DFT results

Q: What does r2SCAN give for Nb4NiInC2 (P-6m2)?
A: The plasma frequency is 3.26 eV, the rms Fermi velocity is 3.48 ×10⁵ m/s, the resistivity times mean free path is 17.4 ×10⁻¹⁶ Ω m², the lowest plasma frequency is 2.37 eV, the highest plasma frequency is 3.62 eV and the resistivity times mean free path along best axis is 13.8 ×10⁻¹⁶ Ω m².

Q: What does r2SCAN give for rhombohedral Zr2ZnN (R-3m)?
A: The interband ε2 (3 eV) is 11 and the interband ε2 (5 eV) is 6.9.

Task: estimate the r2SCAN result for hexagonal Y3Ni13B2 (P6/mmm).
Answer: states at the Fermi level 0.51 per eV per atom

Q: What does r2SCAN give for hexagonal YbMg2Cu9 (P63/mmc)?
A: The mean Bader charge (Yb) is 1.42 e, the mean Bader charge (Mg) is 1.55 e and the mean Bader charge (Cu) is -0.50 e.